Simulation summary

formula, system, method, remark, result
monoclinic ZrO2, "H_{i}-H_{i}, charge +1, spin 1/2, about C1 symmetry, nucleus: Zr with 7 O at 2.04 to 2.32 Å, 4.0 Å from the atom with the most spin", DD-PBE0 on HSE06 geometries, "hardly checked against measurements for such a metal; this charge is never the stable one; much of the isotropic part may be the PAW potential's error; the isotropic part is numerically unsure by about 3 MHz; the orbital term is left out, and may be large; the isotropic part lacks core polarization", isotropic ⁹¹Zr HFCC 6.15 MHz
gas-phase ion-pair formation e⁻ + TaCl5(NMe3) → TaCl5⁻ + NMe3⁺ + e⁻, -, r2SCAN-D4//ωB97X-D3(BJ), not checked against measurements, 0 K thermochemical threshold energy 6.10 eV